formula & symmetry & system & theory & remark & result \\
\hline
B2AsSb & R3m & - & HSE06@PBE & - & calculated smallest valence-to-conduction band gap at the same k-point 2.173 eV \\
ordered Zr$_{0.5}$Ti$_{0.5}$N & P4/mmm & - & rSCAN & - & density of states within about 0.2 eV of the Fermi energy 0.426 states/eV per atom; ⟨v$_{F}$⟩ 7.147 10⁵ m/s \\
Li$_{2}$O$_{6}$TiW & R3 & - & RPBE & doubtful: it includes the strain energy of another functional's geometry & formation energy -2.37 eV atom⁻¹ \\
aluminum nitride (AlN) & P6$_{3}$/mmc & optimized from the NiAs prototype & DFT-PBE & doubtful: it includes the strain energy of another functional's geometry & ΔE relative to the WZ phase 329.3 meV/atom \\